Computed values

According to HSE06 on r2SCAN geometries, an O atom (bonded to 2 In and 2 Zn at 1.97 to 2.22 Å) in a-InGaZnO₄ cooled at a rate of 3 × 10¹² K/s (defect-free, quenched sample 1) (remark: such values missed their lab check; a learned potential made the glass) has a ¹⁷O quadrupole coupling constant (C_Q) of 4.07 MHz.